Calculated properties

Ta5VC6 (C2/m), compare: elements by DFT-LDA → calculated band gap in LDA 0.00 eV
Sr3Bi2O (Cmcm) by HSE06 hybrid DFT → calculated band gap 0.00 eV
ReGa₃₁Sb₂₄As₈ (Cm, No. 8) by HSE06 hybrid DFT → calculated band gap 0.91 eV
Ca₈Y₇Bi₈AlSe₃₂ (Cm, No. 8) by r2SCAN meta-GGA → net magnetic moment 0.00 μB per atom
Sr₈Ca₁₈MgO₂₇ (R-3m, No. 166), (01-12)-oriented surface by r2SCAN meta-GGA → surface energy 0.65 J/m²
Ti₃InC₂ MAX phase by r2SCAN meta-GGA → density 5.84 g/cm³, energy above competing phases -16 meV/atom, cohesive energy 6.16 eV/atom, states at Fermi level 0.28 per eV per atom
CaHf₁₅O₃₁ (P1, No. 1) by HSE06 hybrid DFT → calculated band gap with spin-orbit coupling 4.90 eV
W (Pm-3n), (211) surface by r2SCAN meta-GGA → surface energy 3.79 J/m² [experiment: W (Im-3m): mean surface energy 2.9 J/m² (crystal-vapour)]